## C(C)CCHCHCH ring adsorbed on Ru(0001)
rev-vdW-DF2 results
remark: this method missed its lab check
formation energy (against CH4(g) and H2(g)): 6.04 eV

## CF2C(O)CC(O)O on Cu(111)
rev-vdW-DF2 results
remark: this method missed its lab check
formation energy (against H2O(g), CH4(g), HF(g) and H2(g)): 9.15 eV

## MoCp(NO) adsorbed on Mo(110)
r2SCAN+rVV10//rev-vdW-DF2 results
remark: the same calculation in rev-vdW-DF2 missed its lab check
formation energy (against Mo(s), CH4(g), NH3(g), H2O(g) and H2(g)): 5.57 eV

## Ta(CH3)F4 adspecies on the Al termination of Al3Ta(110)
rev-vdW-DF2 results
remark: this method missed its lab check; some starts fell apart, so it may be short-lived
formation energy (against Ta(s), CH4(g), HF(g) and H2(g)): -5.51 eV

## B2* on Ni/Si-terminated NiSi(111)
optB88-vdW//rev-vdW-DF2 results
remark: the same calculation in rev-vdW-DF2 missed its lab check
formation energy (against BH3(g) and H2(g)): -0.96 eV

## WHOCl3 on W(110)
r2SCAN+rVV10//rev-vdW-DF2 results
remark: the same calculation in rev-vdW-DF2 missed its lab check; some starts fell apart, so it may be short-lived
formation energy (against W(s), HCl(g), H2O(g) and H2(g)): -5.77 eV

## Ti(N(CH3)2)2Cp adsorbed on Al-terminated Al3Ti(110)
rev-vdW-DF2 results
remark: this method missed its lab check
formation energy (against Ti(s), CH4(g), NH3(g) and H2(g)): 5.96 eV

## star-C4 adsorbed on Co/Si-terminated CoSi(100), star-C4: three bare carbon atoms around a fourth
RPBE//rev-vdW-DF2 results
remark: the same calculation in rev-vdW-DF2 missed its lab check
formation energy (against CH4(g) and H2(g)): 9.71 eV

## F_O in amorphous In-Zn oxide (In:Zn = 1:3), site-averaged, EF at the CBM, relative to ½F2 and ½O2
r2SCAN results
remark: a learned potential made the glass; not checked against measurements; some sites trap no further electrons
formation energy (charge +1): -1.30 eV

## peroxo defect of charge +2 arising from hole self-trapping in noncrystalline Ga-Zn oxide (Ga:Zn molar ratio 1:1), on atoms within a few Å of an O site at the top of the valence band, originally bonded to Zn at 1.86 Å, Ga at 1.97 Å, Zn at 2.01 Å, Zn at 2.01 Å, Fermi level at the conduction band minimum, against the perfect film
HISS results
remark: a learned potential made the glass; not checked against measurements, and a related check on crystals missed; one site in one model
formation energy (charge +2): 4.44 eV

## N_O in amorphous In-Ga oxide (In:Ga = 1:2), at an O site originally bonded to Ga at 1.85 Å, In at 2.12 Å, In at 2.19 Å, Ga at 2.21 Å, Fermi level at the conduction band minimum, against ½N2 and ½O2
HSE06 (relaxed in HSE06) results
remark: a learned potential made the glass; not checked against measurements, and a related check on crystals missed; one site in one model
formation energy (charge +1): 5.70 eV
formation energy (charge -1): 2.79 eV

## NH2N on Rh(111)
r2SCAN+rVV10//rev-vdW-DF2 results
remark: the same calculation in rev-vdW-DF2 missed its lab check; the slab's lower magnetic state isn't used
formation energy (against NH3(g) and H2(g)): 1.03 eV

## a-In-Ga-Zn-O (In:Ga:Zn = 1:1:2) containing an Cl_i defect, site where it sits as a chloride ion in charge state -1, Cl bonded to Zn at 2.37 Å and In at 2.68 Å, EF at the CBM, relative to ½Cl2
DD-PBE0 results
remark: a learned potential made the glass; not checked against measurements; one site in one model
formation energy (charge -1): -1.97 eV

## CH adspecies on the Si termination of Mo3Si(110)
optB88-vdW//rev-vdW-DF2 results
remark: the same calculation in rev-vdW-DF2 missed its lab check
formation energy (against CH4(g) and H2(g)): 1.32 eV

## hexagonal tungsten carbide (P-6m2, No. 187), neutral vacant C site
PBEsol on r2SCAN geometries results
remark: not checked against measurements
formation energy (against diamond): 2.66 eV

## Al(N(CH3)2)(Me-amd) adsorbed on Al-terminated θ-CuAl2(001), Me-amd: N,N'-dimethylacetamidinate
r2SCAN+rVV10//rev-vdW-DF2 results
remark: the same calculation in rev-vdW-DF2 missed its lab check
formation energy (against Al(s), CH4(g), NH3(g) and H2(g)): 4.06 eV

## O2 molecule at an interstitial site in amorphous InGaZnO with an In:Ga:Zn ratio of 1:1:4, relative to gas-phase O2 with the Fermi level at the bottom of the conduction band, in the configuration beside a void that for defect charge 0 is triplet O2, one oxygen atom bonded to zinc at 2.48 Å and the other to no metal
HSE06 (relaxed in HSE06) results
remark: a learned potential made the glass; not checked against measurements, and a related check on crystals missed; without dispersion; one site in one model
formation energy (charge 0): 1.02 eV
formation energy (charge -1): 0.35 eV
formation energy (charge -2): -0.12 eV

## RuHCl3 adsorbed on Al-terminated RuAl(100)
optB88-vdW//rev-vdW-DF2 results
remark: the same calculation in rev-vdW-DF2 missed its lab check
formation energy (against Ru(s), HCl(g) and H2(g)): -4.51 eV

## O-vacancy defect in a-In-Ga-Zn-O of metal composition In:Ga:Zn = 1:2:1 (atomic), averaged over sites, EF = CBM, ½O2 reference
HSE06 results
remark: a learned potential made the glass; not checked against measurements
formation energy (charge +2): 3.98 eV
formation energy (charge 0): 3.60 eV

## IrI2 on Ir(111)
optB88-vdW//rev-vdW-DF2 results
remark: the same calculation in rev-vdW-DF2 missed its lab check
formation energy (against Ir(s), HI(g) and H2(g)): -2.30 eV

## COOH on the silicon-terminated (021) surface of C49-phase TiSi2 (lattice parameters a < c < b)
optB88-vdW//rev-vdW-DF2 results
remark: the same calculation in rev-vdW-DF2 missed its lab check
formation energy (against H2O(g), CH4(g) and H2(g)): 0.97 eV

## CH3CH(CH3)NC(CH3)O on Co(0001)
r2SCAN+rVV10//rev-vdW-DF2 results
remark: the same calculation in rev-vdW-DF2 missed its lab check
formation energy (against CH4(g), H2O(g), NH3(g) and H2(g)): 3.57 eV

## Ta(CH3)Cl2 adsorbed on Si-terminated TaSi2(10-12)
r2SCAN+rVV10//rev-vdW-DF2 results
remark: the same calculation in rev-vdW-DF2 missed its lab check; the surface itself rearranges
formation energy (against Ta(s), CH4(g), HCl(g) and H2(g)): -2.90 eV

## SiHN(C(CH3)(NCH(CH3)2))(CH(CH3)2) adsorbed on Ni-terminated δ-Ni2Si(100) (axes b < a < c)
RPBE//rev-vdW-DF2 results
remark: the same calculation in rev-vdW-DF2 missed its lab check
formation energy (against CH4(g), NH3(g), SiH4(g) and H2(g)): 7.60 eV

## Cl_O in amorphous Ga-Zn oxide (Ga:Zn = 1:2), Fermi level at the conduction band edge, reference states ½Cl2 and ½O2, oxygen site with original nearest neighbors Ga (1.92 Å) and Zn (1.96, 1.99, 2.09 Å)
r2SCAN results
remark: a learned potential made the glass; not checked against measurements; one site in one model; includes a lasting rearrangement of the glass
formation energy (charge +1): 1.14 eV

## substitutional F at the O site in a-InGaZnO with In:Ga:Zn = 2:1:2, O site, original bond lengths 1.98 Å (Zn), 2.08 Å (In), 2.09 Å (In), Fermi energy at the CBM, relative to ½F2 and ½O2
DD-PBE0 results
remark: a learned potential made the glass; not checked against measurements; one site in one model
formation energy (charge +1): -1.03 eV
formation energy (charge -1): -0.09 eV

## fluorine interstitial (F_i) in amorphous InGaZnO4, site of a twofold-coordinated fluoride anion at charge -1, F–Ga and F–Zn distances of 1.91 and 2.09 Å respectively, Fermi energy at the conduction band edge, with respect to ½F2
DD-PBE0 results
remark: a learned potential made the glass; not checked against measurements; one site in one model
formation energy (charge -1): -3.72 eV

## an O vacancy near the interface of SiO2 on 4H-SiC(11-20), 4.7 Å into the amorphous SiO2 from interface 2, at a site bonded to 2 Si, Fermi level at the VBM of 4H-SiC, against O2 molecules
r2SCAN results
remark: one site in one model; not converged with the cell's size; not checked against measurements
formation energy (charge +2): 4.77 eV

## N2 molecule at an interstitial site in amorphous InGaZnO with an In:Ga:Zn ratio of 1:3:2, relative to N2 in the gas phase, Fermi level at the CBM, averaged over positions next to voids
r2SCAN results
remark: a learned potential made the glass; not checked against measurements; without dispersion
formation energy (charge 0): 0.92 eV

## a-In-Ga-Zn-O (In:Ga:Zn = 5:1:6) containing an O_i defect, at a site where it rests at charge 0 as a peroxide ion, with O bonded to In at 2.20 Å, In at 2.28 Å, In at 2.55 Å, and O bonded to In at 2.23 Å, In at 2.28 Å, Zn at 2.40 Å, Fermi level at the conduction band minimum, against ½O2
HSE06 results
remark: a learned potential made the glass; not checked against measurements, and a related check on crystals missed; one site in one model
formation energy (charge 0): 0.78 eV

## cubic zirconium mononitride (Fm-3m, No. 225), neutral vacant N site, chemical potentials bounded by the elemental phases or spontaneous vacancy formation, competing compounds not considered
optB86b-vdW on r2SCAN geometries results
remark: not checked against measurements
formation energy (Zr-rich): 0.00 eV
formation energy (N-rich): 2.82 eV

## a-In-Ga-Zn-O (In:Ga:Zn = 3:2:1) containing an Cl_i defect, at a site where it relaxes in charge state -1 to a chloride ion with Cl–In bond lengths of 2.47, 2.57 and 2.82 Å, Fermi level at the CBM, relative to ½Cl2
DD-PBE0 results
remark: a learned potential made the glass; not checked against measurements; one site in one model
formation energy (charge -1): -0.84 eV